Calculated properties

1. gas-phase dissociative ionization e⁻ + ZnMe(NHMe) → ZnMe + NHMe⁺ (rearranged) + 2 e⁻: PBE0-D3(BJ)//ωB97X-D3(BJ) (remark: not checked against measurements) thermochemical threshold energy at 0 K 9.18 eV
2. gas-phase dissociative electron attachment e⁻ + VO(OiPr)3 → VO(OiPr)2⁻ + OiPr: PBE0-D3(BJ)//ωB97X-D3(BJ) (remark: not checked against measurements) thermochemical threshold energy at 0 K 2.34 eV
3. gas-phase dissociative electron attachment e⁻ + SnMe(OMe)3 → Sn(OMe)3⁻ + CH3: B2GP-PLYP-D3(BJ)//ωB97X-D3(BJ) (remark: not checked against measurements) thermochemical threshold energy at 0 K -0.27 eV
4. dissociative electron ionisation of isolated Sc(NH$_2$) (products: Sc⁺, NH$_2$, 2 e⁻): r2SCAN-D4//ωB97X-D3(BJ) (remark: not checked against measurements; an electronic state is unsure) thermochemical threshold energy at 0 K 9.93 eV
5. gas-phase dissociative ionization e⁻ + SeMe(SMe) → SeMe + SMe⁺ + 2 e⁻: r2SCAN-D4//ωB97X-D3(BJ) (remark: not checked against measurements) thermochemical threshold energy at 0 K 11.42 eV
6. gas-phase ion-pair formation e⁻ + SbH2(iPr) → SbH(iPr)⁺ (rearranged) + H⁻ + e⁻: B2GP-PLYP-D3(BJ)//ωB97X-D3(BJ) (remark: not checked against measurements) thermochemical threshold energy at 0 K 9.80 eV
7. dissociative electron ionisation of an isolated SiCl$_3$I molecule giving neutral SiCl$_2$I, Cl⁺ and 2 outgoing electrons: r2SCAN-D4//ωB97X-D3(BJ) (remark: not checked against measurements) thermochemical threshold energy at 0 K 17.42 eV
8. EI fragmentation Bi(NH$_2$)$_3$ + e⁻ → [NH$_2$]⁺ + Bi(NH$_2$)$_2$ + 2e⁻ (gas phase): PBE0-D3(BJ)//ωB97X-D3(BJ) (remark: not checked against measurements) thermochemical threshold energy at 0 K 13.53 eV
9. the gas-phase dissociative electron attachment e⁻ + SiFClI → SiFCl + I⁻: r2SCAN-D4//ωB97X-D3(BJ) (remark: not checked against measurements) thermochemical threshold energy at 0 K -1.38 eV
10. the gas-phase ion-pair formation e⁻ + FeF(CO) → FeF⁻ + CO⁺ + e⁻: B2GP-PLYP-D3(BJ)//ωB97X-D3(BJ) (remark: not checked against measurements; spin-contaminated) thermochemical threshold energy at 0 K 14.18 eV
11. dissociative ionization of gaseous ZrCl(OH) to ZrCl⁺ + OH + 2e⁻ by electron impact: r2SCAN-D4//ωB97X-D3(BJ) (remark: not checked against measurements; a ground state's spin is unsure) thermochemical threshold energy at 0 K 12.18 eV
12. gas-phase dissociative ionization e⁻ + Ni(CO)3(thf) → Ni(CO)3⁺ + THF + 2 e⁻, thf: tetrahydrofuran: PBE0-D3(BJ)//ωB97X-D3(BJ) (remark: not checked against measurements; the double hybrid and the other functionals disagree) thermochemical threshold energy at 0 K 8.23 eV